1. hexagonal ZrBe$_2$ (11-20) surface (P6/mmm), d$_{slab}$ = 9.5 Å: PBEsol surface formation energy 2.56 J/m²
2. cubic Fe$_3$CaO$_4$ (Pm-3m): PBEsol (remark: doubtful: the cell and its end members may not have kept one structure) formation energy referenced to the Fm-3m phases of CaO and FeO 101.0 meV atom⁻¹
3. tetragonal V$_2$TiTaSi$_2$ (P4mm): optB86b-vdW DOS within ~0.4 eV of E$_F$ 0.509 states/eV per atom
4. PdAuBi4 (P21/c), (010) surface, 13.6 Å film: OFR2 DOS within ~0.2 eV of E$_F$ 0.430 states/eV per atom
5. rhombohedral InKSbH (R3m): PBEsol bulk modulus 23 GPa
6. cubic boron nitride (BN) (F-43m), B-site Ni, site fraction 1/27: r2SCAN0 calculated ε(lowest unoccupied) − ε(highest occupied) 3.512 eV, cell spin magnetic moment 3 μ_B, maximum site-projected spin moment 1.775 μ_B
7. CuInTeS (Cc): HSE06 formation energy -0.50 eV atom⁻¹
8. tetragonal AgSc$_3$Mg$_4$ (P4/mmm), Sc-site Ti (14-fold site), site fraction 1/12: HSE06 (remark: doubtful: the cells may be in different spin or electronic states, so their differences needn't come from the stated change) energy of substitution 0.31 eV
9. trigonal VInCaF$_6$ (P312), neutral interstitial Ne atom, simulation box of 27 atoms: PBEsol cell spin magnetic moment 6 μ_B, maximum site-projected spin moment 1.583 μ_B
10. triclinic CrSi$_4$P$_4$ (P1), P-site S (site 1 of 4), site fraction 1/16: r2SCAN (remark: doubtful: the average over energy may be far from the value at the Fermi level itself, and can even change the other way) degree of spin polarisation around E$_F$ -92.90 %
11. monoclinic PdCoAs$_6$ (1 0 0) surface (C2/m), d$_{slab}$ = 8.4 Å: PBEsol+DMFT calculated E$_g$ 0.00 eV
12. alpha-gadolinium sesquisulfide: HSE06 calculated E$_g$ 1.16 eV [observed: Gd2S3 (phase not stated): band gap = 2.55 eV]
13. antiperovskite SnCa$_3$O: SCAN+rVV10 calculated ε(lowest unoccupied) − ε(highest occupied) 0.056 eV
14. rhombohedral Zn$_3$CoMg$_2$ (R-3m), neutral Mg antisite on the Zn site, simulation box of 24 atoms: SCAN DOS within ~0.4 eV of E$_F$ 0.451 states/eV per atom
15. orthorhombic Sn$_2$NiMg (1 0 0) surface (Cmmm), d$_{slab}$ = 11.5 Å: r2SCAN+rVV10 calculated E$_g$ 0.00 eV
16. orthorhombic Ir$_2$YB$_2$ (0 1 0) surface (Fddd), d$_{slab}$ = 4.6 Å: HSE06 E$_{vac}$ − E$_F$ 4.55 eV
17. rhombohedral Zn$_4$Mg$_3$S$_2$Se$_5$ (R3m), neutral Mg monovacancy (next to 3 S and 1 Se), 42-atom supercell, referenced to the pure elements: PBEsol formation enthalpy 5.77 eV
18. Ga$_2$SeS, two-dimensional crystal: r2SCAN electron affinity 3.55 eV
19. rhombohedral AlGa$_4$N$_2$P$_3$ (R3m), Ga-site Ge (site 3 of 4), site fraction 1/12: r2SCAN+SOC (remark: doubtful: it includes the strain energy of another functional's geometry) energy of substitution 1.61 eV
20. wolframite-type scandium niobate (P2/c), Nb-site Ga, site fraction 1/4: PBEsol+SOC cell spin magnetic moment 2 μ_B, maximum site-projected spin moment 0.538 μ_B, largest absolute orbital contribution to an atom's magnetic moment 0.004 μ_B
21. MgMnC2O6 (R-3), N substituting for O, 1 in 18: PBEsol (remark: doubtful) calculated maximum bandgap in the neighbourhood of the Fermi energy 0.615 eV
22. orthorhombic BiAg$_3$Te$_4$ (Pmn2$_1$): HSE06 calculated E$_g$ 0.00 eV
23. orthorhombic Zn$_6$Zr$_5$Y (0 0 1) surface (Immm), d$_{slab}$ = 21.2 Å: HISS calculated E$_g$ 0.00 eV
24. 1T-VSe2 (P-3m1), Br substituting for Se, 1 in 18: r2SCAN+D3(BJ) (remark: doubtful: it includes the strain energy of another functional's geometry) energy of substitution -0.66 eV
25. monoclinic ZrAg$_2$Rb$_2$S$_2$Se$_2$ (C2), Zr-site Ta, site fraction 1/4: r2SCAN a-axis length 6.168 Å, b lattice parameter 13.85 Å, c-axis lattice parameter 6.110 Å, average of the 4 shortest interatomic distances from the doping site 2.399 Å, relative change in volume per atom -0.459 %
26. tetragonal Co$_5$Ir$_3$ (I4/mmm), Co-site Cu (next to 8 Co and 4 Ir), site fraction 1/20: r2SCAN DOS within ~0.4 eV of E$_F$ 0.987 states/eV per atom, degree of spin polarisation around E$_F$ -37.34 %, maximum site-projected spin moment 2.102 μ_B
27. orthorhombic Zn$_2$Cd$_3$Se$_2$Te$_3$ (Imm2): PBEsol (remark: without LO-TO splitting) maximum zone-center phonon frequency (no LO-TO splitting) 195 cm-1
28. monoclinic SnCoHf$_2$ (P2$_1$/m): HSEsol+SOC calculated E$_g$ 0.00 eV
29. hexagonal cesium graphite (CsC$_8$) (P6/mmm), (10-10) surface plane, d$_{slab}$ = 17.2 Å: PBEsol calculated E$_g$ 0.00 eV [observed: bulk CsC8 (phase not stated): band gap = 0 eV (a metal, no gap)]
30. PtSnTaS$_6$, two-dimensional crystal: TM (remark: doubtful) E$_{vac}$ − E$_F$ 5.19 eV
31. monoclinic Co$_2$Ag$_2$TeO$_6$ (C2/m): PBEsol DOS within ~0.4 eV of E$_F$ 0.542 states/eV per atom, degree of spin polarisation around E$_F$ -67.70 %, maximum site-projected spin moment 2.539 μ_B
32. orthorhombic Ti$_2$ZrGeO$_8$ (Cmm2): HSE06 calculated E$_g$ 3.32 eV